DFT results

Crystal, Symmetry, Theory, Formation enthalpy [eV atom⁻¹]
tetragonal cerium iridium germanide CeIrGe3, #107, DFT-r2SCAN, -0.7
Mg3HfCo8, P3m1, DFT-r2SCAN, -0.1
TiCrMnAl, F-43m, DFT-r2SCAN, -0.2
hexagonal GdAu2Zn3 intermetallic, #191, DFT-r2SCAN, -0.5